Calculations on ordered SrMn₂Si₁.₅Ge₀.₅ (Amm2) with HSE06 yield a calculated band gap of 0.00 eV.
With PBEsol, we obtain for Co2NiIn (P4/mmm) a density of states within about 0.2 eV of the Fermi level of 1.394 states/eV per atom, a mean Fermi velocity of 1.664 10⁵ m/s, a spin polarisation near the Fermi level of -81.65 %, a shear modulus (Hill average) of 61.04 GPa, a Young's modulus (Hill average) of 164.4 GPa and an elastic constant C11 of 227.5 GPa.
Calculations on VPtSe₂Te₂ (Cm) (parallel magnetic moments) with HISS yield a net moment of 0.16 μB/atom.
With PET-MAD-S 1.6 (machine-learned potential), we obtain for Pd₄Ag₅ (C2/m) ((001)-plane biaxial strain: +0.75%) a volume of 16.3 Å³/atom.
Calculations on LiZrPdGa (P-43m) (on the lattice of LiZrPdAl) with PBEsol yield a density of states within about 0.4 eV of the Fermi level of 0.287 states/eV per atom.
With PBEsol+DMFT, we obtain for MnCu₅Sb (P4/mmm) a largest lasting moment of a d shell in the paramagnet of 3.486 μB and a largest instantaneous moment of a d shell of 3.615 μB.
Calculations on TiIrSi (Pnma) (pressurized to 10 GPa) with r²SCAN yield a longest distance from Si to its first shell of neighbours of 2.681 Å and a change in volume of -3.991 %.
Calculations on MoC (F-43m) with MACE-MPA-0 (machine-learned potential) yield a volume of 12.7 Å³/atom.